Calculated properties

short-circuited Pt(001)/PbTiO₃(001)/Pt(001) capacitor with a tetragonal P4mm film, thickness 17 cation planes, PbO ends, fcc Pt electrodes strained to the ferroelectric, ideal sharp monodomain model, complete Ba replacement of the top interface's outermost cations, P pointing toward the top interface; PBEsol on r²SCAN+rVV10 geometries (remark: the same calculation in HSE06 missed its lab check; carriers spilled into the film in r2SCAN+rVV10, so barriers and fields reflect a pinned band edge, not the interface); Φn (P pointing away from the interface): 0.98 eV; n-type SBH (polarization into the interface): -0.14 eV; Φp (P pointing away from the interface): 0.67 eV; EF − EV at the interface that the polarisation points towards: 1.78 eV
outward diffusion of Si at the Pt(111) surface, 2.1 Si atoms/nm², from its most stable site up to 2.15 Å deep to that on the surface; RPBE + harmonic transition-state theory on rescaled rev-vdW-DF2 geometries and vibrations (remark: not checked against measurements; metastable, as a structure with a displaced host atom lies lower; a lower route may have been missed; a lower minimum on the inner side makes the barrier from there higher; the saddle leads to a state with a displaced host atom); base-10 logarithm of the rate constant in s⁻¹ at 200 °C: 7.0; base-10 logarithm of the rate constant in s⁻¹ at 300 °C: 8.1; base-10 logarithm of the rate constant in s⁻¹ at 400 °C: 8.8
Si0.5Ge0.5(100)-(2×1), with one F on each dimer atom, etch step F2(g) → F (on a further Ge and a further Ge) + F (on the site's own Ge), with the surface's Ge-Ge parted (the first reaction of F2 near the Ge-Si back bond of (*Ge)(*Si)GeF2; once the site has reacted with 1 F2), at a site with one Ge that starts bonded to F at 1.72, F at 1.78, Si at 2.40 and Ge at 2.43 Å, 1.22 nm² cell; RPBE//r²SCAN+rVV10 (remark: not checked against measurements; one random arrangement of the alloy); ΔE_ads prior to reaction (< 0 when bound): 0.24 eV; relative energy of the product (separated reactants = 0): -4.05 eV
(101) surface of α-cristobalite SiO₂ with 4.9 Q³ silanols per nm², reaction Sn-O-H* + AlMe3 → Sn-O-AlMe2* + CH4 (next cycle's ligand exchange; following O-H* + SnCl4 → O-SnCl3* + HCl and then O-SnCl3* + H2O → O-SnCl2(OH)* + HCl and then O-SnCl2(OH)* + H2O → O-SnCl(OH)2* + HCl and then O-SnCl(OH)2* + H2O → O-Sn(OH)3* + HCl; the grafted Sn is bonded to one O and one OH of the surface), lateral cell size 1.63 nm²; r²SCAN+rVV10 (remark: this method missed its lab check on barriers; the starting surface has a lower form); forward barrier from the adsorbed state: 0.57 eV; transition-state energy relative to the separated reactants: -0.86 eV; reverse barrier height measured from the adsorbed product state: 1.92 eV
GaN (101̄0) slab with every top Ga bonded to one NH₂ and every top N to one H, after swapping 2.0 NH₂/nm² for Br, reaction NH2(surface) + 1/2 Br2(g) → Br(surface) + 1/2 N2(g) + H2(g), A = 0.99 nm² per surface cell; r²SCAN+rVV10 (remark: not checked against measurements); average ΔE of reaction over the coverage range from zero to the present coverage: -0.73 eV
alpha-MoO3 (space group Pnma), Br on O's site, on the 4c site with 1 Mo neighbours at a mean 1.67 Å; DD-RSH-CAM; shortest Br–Mo bond length, q = +1: 2.27 Å; displacement of Br from the lattice site in charge state +1: 0.28 Å; shortest Br–Mo bond length, q = 0: 2.34 Å; displacement of Br from the lattice site in charge state 0: 0.29 Å
cubic diindium trioxide, Se atom occupying an O lattice site, total magnetization (μB): 1 for q = +1, 0 for q = 0; r2SCAN (remark: one charge is never the lowest (negative U)); mass-weighted displacement ΔQ between charge states +1 and 0: 3.72 amu^½ Å; maximum displacement of any atom between the q = +1 and q = 0 geometries: 0.26 Å
diamond(111) fully terminated by H, one H per top-layer C atom, ordered monolayer of the alkene C6H12 (C-H* + R-CH=CH2 → C-CH2CH2R*, R = butyl), surface density 5.21 molecules per nm², 2 in each cell; BEEF-vdW on rev-vdW-DF2 geometries (remark: this kind of calculation missed its lab check; such changes were mostly too negative); change in work function after coating, taken as the vacuum-level step with band bending neglected: -0.43 eV
(Ta, N) co-substituted perovskite BaTiO₃ (1 Ta on Ti sites and 1 N on O sites per 8 formula units), lowest-energy configuration found, zero stress, space group Cm, pseudocubic axes with a ≤ b ≤ c; LDA (remark: not checked against measurements); cell parameter a: 3.957 Å; unit-cell dimension b: 3.957 Å; lattice constant c: 3.985 Å; V/f.u.: 62.39 Å^3; average cation–anion–cation bond angle between linked octahedra: 174.1 deg; largest absolute difference between a cell angle and 90°: 0.1 deg
the fourth transition state in the aqueous cleavage of the Si-O bond of SiF-O at a corner of the cube Si8O12, whose other corners bear H (a cluster model of SiO2) by HF2⁻, 3 further explicit waters, etchant at 1 mol/L, associative path; at this point: Si-O breaks; ωB97M-V/SMD//B3LYP-D4; Si-O Wiberg bond order (bond to the leaving group): 0.07; intrinsic atomic orbital partial charge on the central silicon atom: 1.99 e; IAO charge q(O) of the leaving atom: -0.90 e
amorphous In-Ga-Zn oxide (In:Ga:Zn = 2:1:2), O atom (bonded to 2 In and 2 Ga; 2.72 Å from the defect) at an O vacancy with one H 3.2 Å away (charge -1; as H on metal; the missing O was bonded to 1 In, 1 Ga and 2 Zn; the metals nearest to the vacant site are Ga at 1.5 Å, In at 1.9 Å, Zn at 2.2 Å, In at 3.0 Å and In at 3.6 Å); HSE06 on r²SCAN geometries (remark: such values missed their lab check; a learned potential made the glass; metals trap two of the electrons, and in HSE06 such forms are almost never as stable as charge +1); NQCC C_Q for ¹⁷O: -2.76 MHz
AlCu₃ (space group Pmmn), unsupported (010) film with a thickness of 0.64 nm, made, 5-layer slab with symmetric mixed Al/Cu termination, a shorter than b, T = 300 K, transport along [100]; r2SCAN (remark: not checked against measurements); ballistic electrical conductance per unit transverse length: 9.23 G₀/nm; Sharvin conductance per unit area: 1.11 ×10¹⁵ S/m²; ballistic G/A as a fraction of the bulk value: 1.06; conductivity relative to bulk at the same constant relaxation time: 0.901
cubic strontium titanium trioxide, Bi atom occupying a Sr lattice site; HSE06; shortest Bi–O bond length, q = +1: 2.21 Å; displacement of Bi from the lattice site in charge state +1: 0.43 Å
bare monoclinic ZrO2(001), etch step *OH + *OH → *O + H2O(g) (H2O forming from OH and a neighbouring OH; once the site has reacted with 2 HBr), 1.07 nm² cell; rev-vdW-DF2//r²SCAN+rVV10 (remark: not checked against measurements; the product is barely a minimum; the surface is metastable, as it has a lower form); energy to desorb the gaseous product: 1.12 eV
the reaction HCHO* → HCO* + H* on Mo(110) precovered with 10.7 F per nm², 1.12 nm² cell; optB88-vdW//rev-vdW-DF2 (remark: the same calculation in rev-vdW-DF2 missed its lab check on clean surfaces' barriers; the layer has a lower arrangement that the search missed; the layer rearranges into a higher form than its reference, and a lower one may exist; any barrier to entering the layer is left out); Ea,app (from the gas-phase reactant): -1.49 eV
amorphous 1:3:6 indium-gallium-zinc oxide, Zn atom (bonded to 5 O; 3.78 Å from the defect) at an O vacancy (charge +2; the missing O was bonded to 2 Ga and 1 Zn; nearest metals Ga at 1.8 Å, Zn at 1.9 Å, Ga at 2.7 Å, In at 3.1 Å and Zn at 3.1 Å); r2SCAN (remark: not checked against measurements; a learned potential made the glass; without the cell's charged background, about 0.2 eV higher per unit of positive charge; with the core hole its sign may differ); initial-state ΔBE(Zn 1s) vs. the Zn mean in the defect-free film: -0.46 eV; initial-state Zn 1s core-level binding energy shift relative to the same atom in the defect-free structure: -0.31 eV